Simulation summary

compound; method; remark; thermodynamic energy threshold E_thr at 0 K [eV]
the gas-phase ion-pair formation e⁻ + LaCl2 → LaCl⁺ + Cl⁻ + e⁻; PBE0-D3(BJ)//ωB97X-D3(BJ); not checked against measurements; 7.34